DFT results

Compound  Symmetry  Theory  Result
BiIrF8  P21/m, monoclinic  r2SCAN+rVV10  electrons per atom (filled shells, Bi 6s) 1.9; band centre from the valence band top (filled shells, Bi 6s) -7.89 eV; electrons per atom (filled shells, Bi 6p) 0.9; band centre from the valence band top (filled shells, Bi 6p) -4.68 eV; electrons per atom (filled shells, Ir 5d) 6.0; band centre from the valence band top (filled shells, Ir 5d) -4.71 eV
ZrMnAs  Pnma  r2SCAN meta-GGA  electrons per atom (filled shells, Zr 4d) 3.3; band centre from the Fermi level (filled shells, Zr 4d) -2.60 eV; electrons per atom (filled shells, Mn 3d) 5.7; band centre from the Fermi level (filled shells, Mn 3d) -2.56 eV; electrons per atom (filled shells, As 4s) 1.5; band centre from the Fermi level (filled shells, As 4s) -12.46 eV
Mn2AgAu6  C2/m  r2SCAN meta-GGA  electrons per atom (filled shells, Mn 3d) 5.4; band centre from the Fermi level (filled shells, Mn 3d) -3.57 eV; electrons per atom (filled shells, Ag 4d) 9.8; band centre from the Fermi level (filled shells, Ag 4d) -5.00 eV; electrons per atom (filled shells, Au 5d) 9.7; band centre from the Fermi level (filled shells, Au 5d) -4.62 eV
CeCo2GeN  Cmcm, orthorhombic  r2SCAN meta-GGA  electrons per atom (filled shells, Ce 5d) 2.1; band centre from the Fermi level (filled shells, Ce 5d) -3.23 eV; electrons per atom (filled shells, Ce 4f) 1.1; band centre from the Fermi level (filled shells, Ce 4f) -0.88 eV; electrons per atom (filled shells, Co 3d) 7.7; band centre from the Fermi level (filled shells, Co 3d) -2.12 eV
Rh2Se3  Pbcn, orthorhombic  r2SCAN meta-GGA  electrons per atom (filled shells, Rh 4d) 8.0; band centre from the Fermi level (filled shells, Rh 4d) -2.93 eV; electrons per atom (filled shells, Se 4p) 4.3; band centre from the Fermi level (filled shells, Se 4p) -4.08 eV
LaMg2Ir  Cmcm, orthorhombic  r2SCAN meta-GGA  electrons per atom (filled shells, La 5d) 2.6; band centre from the Fermi level (filled shells, La 5d) -2.17 eV; electrons per atom (filled shells, La 4f) 0.2; band centre from the Fermi level (filled shells, La 4f) -1.60 eV; electrons per atom (filled shells, Ir 5d) 8.5; band centre from the Fermi level (filled shells, Ir 5d) -2.33 eV
C5H3AgO3  P21/c, monoclinic  r2SCAN+rVV10  electrons per atom (filled shells, Ag 4d) 9.9; band centre from the valence band top (filled shells, Ag 4d) -2.03 eV; electrons per atom (filled shells, H 1s) 0.7; band centre from the valence band top (filled shells, H 1s) -7.26 eV; electrons per atom (filled shells, C 2p) 2.6; band centre from the valence band top (filled shells, C 2p) -5.71 eV
Ba7AgGa5Se15  P31c, trigonal  r2SCAN+rVV10  electrons per atom (filled shells, Ag 4d) 9.9; band centre from the valence band top (filled shells, Ag 4d) -3.06 eV; electrons per atom (filled shells, Ba 5p) 6.0; band centre from the valence band top (filled shells, Ba 5p) -12.47 eV; electrons per atom (filled shells, Ga 4s) 1.0; band centre from the valence band top (filled shells, Ga 4s) -7.22 eV